{"compound": "Ti diffusion along the coincidence interface of Cu(111) with bcc Ta(110)", "system": "matched at 14:10 surface cells, rotated by 10.2°, Ta strained by 3.1% and -2.7%", "method": "RPBE", "remark": "the same calculation in r2SCAN missed its lab check; an idealized interface", "energy of the substitutional Ti above the most stable state of Ti there [eV]": 0.00, "energy of the pair of substitutional Ti and a vacancy on Cu sites above the most stable state of Ti there [eV]": 0.52}
{"compound": "Ti grain-boundary diffusion in the (10-13)[1-210] symmetric tilt GB of HCP Ru", "method": "PBEsol", "remark": "the same calculation in r2SCAN missed its lab check", "energy of the substitutional Ti above the most stable state of Ti there [eV]": 0.00, "energy of the pair of substitutional Ti and a vacancy on Ru sites above the most stable state of Ti there [eV]": 2.00}